Formula & Space group & Case & Method & Remark & Result \\
\hline
Y$_3$Mg$_4$Sr & P4/mmm, #123 & Cd$_{Mg}$, 1 in 16 & optB88-vdW & doubtful: it includes the strain energy of another functional's geometry & substitution energy -0.6 eV \\
Pt$_2$HfScLa & F222, #22 & - & optB88-vdW & - & theoretical band gap 0.0 eV \\
MoW$_2$SeS$_3$Te$_2$ & Cm, #8 & - & PET-OMAD-S+D3(BJ) (machine-learned potential) & - & energy of formation -0.7 eV/atom \\
InGa2As3 & C2 & (100) surface, 12.3 Å film & hybrid DFT (HSE06) & - & surface energy 0.6 J/m2 \\